First-principles data

1. Ni2RuZnN (P4/mmm): r²SCAN CIE L* 75, a* (CIELAB colour) 1, color parameter b* 9, CIE 1976 a,b chroma 9
2. zirconium monosulfide (P4/nmm): r²SCAN CIE L* 82, a* (CIELAB colour) -2, color parameter b* 6, CIE 1976 a,b chroma 7
3. MgNi3Ge2 (P63/mmc): r²SCAN CIE L* 78, a* (CIELAB colour) -1, color parameter b* 7, CIE 1976 a,b chroma 7
4. Nd5Sb3 (P63/mcm): r2SCAN+rVV10 CIE L* 67, a* (CIELAB colour) 6, color parameter b* -2, CIE 1976 a,b chroma 6
5. Ba2PdZn3Ga4 (P-4m2): r²SCAN CIE L* 81, a* (CIELAB colour) 1, color parameter b* 5, CIE 1976 a,b chroma 5
6. Y5RuAu4 (P4/mmm): r²SCAN CIE L* 74, a* (CIELAB colour) -2, color parameter b* 14, CIE 1976 a,b chroma 14
7. TbRhSn (P-62m): r²SCAN CIE L* 75, a* (CIELAB colour) -2, color parameter b* 1, CIE 1976 a,b chroma 2
8. ZrRh7 (Fm-3m): r²SCAN CIE L* 88, a* (CIELAB colour) 0.00, color parameter b* 6, CIE 1976 a,b chroma 6
9. YRh2 (Fd-3m): r²SCAN CIE L* 83, a* (CIELAB colour) 5, color parameter b* 0.00, CIE 1976 a,b chroma 5
10. Hf2In2C (R-3m): r²SCAN CIE L* 78, a* (CIELAB colour) 1, color parameter b* 3, CIE 1976 a,b chroma 3
11. SrIrZn2Ga (P4/mmm): r²SCAN CIE L* 68, a* (CIELAB colour) 1, color parameter b* -6, CIE 1976 a,b chroma 6
12. MgFe2NiC (P4/mmm): r²SCAN CIE L* 71, a* (CIELAB colour) 8, color parameter b* 4, CIE 1976 a,b chroma 9
13. Sc2Cu3Al (P63/mmc): r²SCAN CIE L* 81, a* (CIELAB colour) -5, color parameter b* 7, CIE 1976 a,b chroma 9
14. scandium monoselenide (P63/mmc): r²SCAN CIE L* 68, a* (CIELAB colour) -8, color parameter b* 17, CIE 1976 a,b chroma 19
15. Pd3Ga2 (R-3m): r²SCAN CIE L* 80, a* (CIELAB colour) 5, color parameter b* 15, CIE 1976 a,b chroma 16
16. Sr2PdZn3Ga4 (P-4m2): r²SCAN CIE L* 84, a* (CIELAB colour) 3, color parameter b* 12, CIE 1976 a,b chroma 12
17. PdPt3Si2 (Pmc21): r²SCAN CIE L* 79, a* (CIELAB colour) 1, color parameter b* 6, CIE 1976 a,b chroma 6
18. Y4AlSn3 (Pmm2): r²SCAN CIE L* 72, a* (CIELAB colour) -1, color parameter b* -1, CIE 1976 a,b chroma 1
19. WIr (P4/mmm): r²SCAN CIE L* 80, a* (CIELAB colour) 2, color parameter b* -4, CIE 1976 a,b chroma 4
20. YCuAu (P-6m2): r²SCAN CIE L* 86, a* (CIELAB colour) -3, color parameter b* 31, CIE 1976 a,b chroma 31
21. ZrNbAl2 (P4/mmm): r²SCAN CIE L* 74, a* (CIELAB colour) 4, color parameter b* -1, CIE 1976 a,b chroma 4
22. Sc6Ge2AsSe3 (C2/m): r²SCAN CIE L* 69, a* (CIELAB colour) 3, color parameter b* 4, CIE 1976 a,b chroma 5
23. Nb4SnGeC2 (P-6m2): r²SCAN CIE L* 76, a* (CIELAB colour) 0.00, color parameter b* 2, CIE 1976 a,b chroma 2
24. Ti2MoSi6 (C222): r²SCAN CIE L* 75, a* (CIELAB colour) -4, color parameter b* 0.00, CIE 1976 a,b chroma 4